Calculations on an O atom (bonded to 2 In and 1 Ga; 3.37 Å from the defect) at interstitial H (charge +1; as a hydroxyl; nearest metals In at 2.5 Å, Zn at 2.6 Å, In at 2.6 Å, Zn at 2.7 Å and Ga at 2.9 Å) in amorphous InGaZnO4 of low density (5.53 g/cm³) with LAK on r²SCAN geometries (remark: such values missed their lab check; a learned potential made the glass; includes a lasting rearrangement of the glass; the sign means little, as η is near 1) yield a ¹⁷O quadrupolar coupling constant C_Q of -4.65 MHz.
Calculations on tetragonal (P42/nmc) HfO2 with Zr on 25% of the cation sites, with the dopants filling adjacent cation planes in turn, normal to the polar phase's a axis (stress-free, Hf24Zr8O64 cell) with DFT-HSE06 (remark: the same calculation in r2SCAN+rVV10 missed its lab check; functionals disagree widely) yield a one third of the trace of the static dielectric tensor at fixed strain of 74.5, a smallest principal static relative permittivity, strain-clamped of 17.4, an intermediate principal static dielectric constant (strain-clamped) of 103.1 and a greatest principal value of the static relative permittivity tensor at zero strain change of 103.1.
With r²SCAN+rVV10, we obtain for HfF4 on W(110) precovered with 0.5 ML O in threefold hollow sites, (2×1) cell (adsorbed without dissociation, 0.88/nm²) a distortion energy of the surface on adsorption of 0.34 eV, a ΔE_def of the adsorbate of 0.92 eV, an adsorbate-slab interaction energy, excluding deformation energies of -2.94 eV, a nonlocal dispersion contribution to the adsorption energy of -0.42 eV, an adsorption-induced change in zero-point energy of 0.02 eV and a highest harmonic wavenumber of the adsorbate of 676 1/cm.
With RPBE on rescaled r²SCAN geometries, we obtain for N hopping between interstitial positions in nickel monosilicide (Pnma) (remark: not checked against measurements; one hop wasn't confirmed by a DFT saddle, so a barrier may be higher; reaching this path from the most stable site may cost more) an activation barrier for 3D migration neglecting zero-point vibrational energy of 0.89 eV and an E_m for 3D diffusion (incl. r2SCAN ZPE) of 0.85 eV.
Calculations on the removal of one surface atom as AlF3(g) on fluorinated α-Al2O3(0001), with 15.3 bridging F per nm², after replacing 4.4 O per nm² by 2 F each (cell area 1.37 nm²) with HSE06//r²SCAN+rVV10 (remark: not checked against measurements; a rebuilt layer, which a real surface needn't reach; an upper bound) yield a removal energy at the easiest site found, with any ligands taken from the surface of 2.49 eV.
With r²SCAN+rVV10//rev-vdW-DF2, we obtain for Mo(PF3)6 adsorbed on Si-terminated tetragonal MoSi2(112) (remark: the same calculation in rev-vdW-DF2 missed its lab check) an E_ads (negative if bound) of -0.64 eV and a formation energy relative to Mo(s), HF(g), PH3(g) and H2(g) of -13.39 eV.
Calculations on Li hopping between interstitial positions in pentatitanium trisilicide (P63/mcm) with DFT-r2SCAN yield a Li magnetic moment at the saddle point of 0.0 Bohr magnetons, a defect relaxation volume in the saddle-point configuration of 10.8 Å^3 and a shortest Li-Ti interatomic distance at the saddle point of 2.19 angstrom.
Calculations on the gas-phase reaction Hf(CH3)2Cp2 + cyclo[OSiH2OSiH2] → Hf(OSiH2OSiH2(cyclo[CHCHCHCHCH]))(CH3)2Cp (second reactant: a molecular model of a siloxane ring of two Si; surface modeled: silica) with PBE0-D3(BJ)//ωB97X-D3(BJ) (remark: not checked against measurements) yield a Δ‡H at 298 K (singlet PES, referenced to separated reactants) of 60.1 kJ/mol.
Calculations on subsurface interstitial B under the Si-terminated C54-TiSi2(111) surface (axes a < b < c, 1.5 B atoms/nm², most stable site up to 2.15 Å deep) with BEEF-vdW on rescaled rev-vdW-DF2 geometries (remark: the same calculation in rev-vdW-DF2 missed its lab check on pure metals; the clean surface is partly reconstructed) yield a boron absorption energy (gas reference: BH3 minus 3/2 H2, negative for exothermic uptake) of -0.41 eV and an E − E(B on surface) of 0.10 eV.
With one-shot HSE06 on r²SCAN+rVV10 orbitals and geometries, we obtain for an unsupported 8-cation-layer (101) slab cleaved from ferroelectric o-HfO2 (Pca21) (P along c, adsorption of 1 NH2⁻ on the P+ surface and 1 H⁺ on the P− surface per 36 Å²) (remark: not checked against measurements) a surface energy per unit area (mean of both faces, relative to the crystal and free NH3 at 0 K) of 1.40 J/m², an E_rel w.r.t. monoclinic P21/c bulk and NH3(g) at 0 K of 468.2 meV per cation, a bulk energy difference ΔE, parent phase minus monoclinic (P21/c) phase of 71.9 meV per cation and a formation energy per pair of surface charges from the clean film and NH3 (negative when energetically favoured) of -2.432 eV.
Calculations on the ligand transfer F* + Hhfac → hfac* + HF, which hands hfac to a top Al atom (originally bonded to 6 F) on 6-fold site of α-AlF3(01-12) (cell area 1.92 nm²) with r²SCAN+rVV10 (remark: this method missed its lab check on barriers) yield a ΔE‡ relative to the adsorbed state of 1.37 eV, a transition state energy with respect to the separated reactants of -0.52 eV and a transition-state energy relative to the adsorbed products of 1.67 eV.
Calculations on the CH3CHCHC(CH3)O adsorbate on Mo(110) with optB88-vdW//rev-vdW-DF2 (remark: the same calculation in rev-vdW-DF2 missed its lab check on binding energies) yield a harmonic-oscillator adsorption free energy at 10 Pa, 200 °C of -1.52 eV, a harmonic-oscillator adsorption free energy at 10 Pa, 300 °C of -1.21 eV and a harmonic-oscillator adsorption free energy at 10 Pa, 400 °C of -0.89 eV.
Calculations on interstitial Si in beta-Si3N4 (P63/m) (charge -2) with DFT-r2SCAN (remark: such values missed their lab check; the frozen core may make Si's shifts 10 to 20% too large) yield a ΔE_B(Si 2p) w.r.t. perfect bulk (initial-state approx., 1 atom, 0.0 Å from defect center) of -4.58 eV, a mean Si 2p BE shift vs. defect-free bulk in the initial-state approximation (2 atoms 2.4 Å from the defect centre, lower-valued of 2 groups at this distance) of -1.25 eV, a Si 2p BE shift vs. defect-free bulk in the initial-state approximation (single atom 2.4 Å from the defect centre, higher-valued of 2 environments at this distance) of -1.10 eV, a ΔE_B(Si 2p) w.r.t. perfect bulk (initial-state approx., 1 atom, 2.6 Å from defect center) of -1.08 eV, an initial-state chemical shift of the Si 2p binding energy with respect to the defect-free host, averaged over 2 atoms located 3.3 Å from the center of the defect of -0.62 eV and an initial-state chemical shift of the Si 2p binding energy with respect to the defect-free host, averaged over 2 atoms located 3.9 Å from the center of the defect of -1.24 eV.
Calculations on the elementary step Ir(CH2CHCH2)2* + * → Ir(CH2CHCH2)(CH2CCH2)* + H* on Ir(211) with rev-vdW-DF2 (remark: this method puts whole depositions too far uphill) yield a reaction energy relative to isolated adsorbed species, without coadsorbate interactions of -0.38 eV.
With harmonic transition-state theory on rev-vdW-DF2, we obtain for Br transfer from Al(CH3CH(CH2)CH3)2Br* to the Al/Sc-terminated Al3Sc(111) surface to give Al(CH3CH(CH2)CH3)2* and Br* (remark: this method missed its lab check on barriers; no saddle, as the path falls straight to the products) a log10 of the forward rate constant in s⁻¹ at 200 °C of 12.7, a log10 of the forward rate constant in s⁻¹ at 300 °C of 12.7, a log10 of the forward rate constant in s⁻¹ at 400 °C of 12.7, a log10 of the reverse rate constant in s⁻¹ at 300 °C, per site at unit coverages of 10.8 and a log10 γ at 300 °C, γ = reaction probability per gas-surface collision of 0.0.
With transition-state theory on ωB97M-V//r²SCAN+rVV10, we obtain for the reaction O-H* + HfCp(NMe2)3 → O-Hf(C5H5)(NMe2)2* + HNMe2 (HfCp(NMe2)3 = (cyclopentadienyl)tris(dimethylamido)hafnium) at a full inhibitor layer of butylphosphonic acid (bound by BuPO3H2 + OH* → PC4H10O3* + H2O; 3.4 per nm²) on amorphous SiO2 film surface with an areal OH density of 4.1/nm² (supercell area 1.45 nm², p_gas = 10 Pa) (remark: not checked against measurements; from a constrained structure, not a true saddle; one patch of a glass that a learned potential made; the separated products may be too high; the slab has a lower form; the true top may be higher; with estimated vibrations) a log10 of the site-normalized net reaction rate in s⁻¹ at 150 °C, with competing channels neglected of -19.3, a log10 of the site-normalized net reaction rate in s⁻¹ at 250 °C, with competing channels neglected of -16.6 and a log10 of the site-normalized net reaction rate in s⁻¹ at 350 °C, with competing channels neglected of -14.7.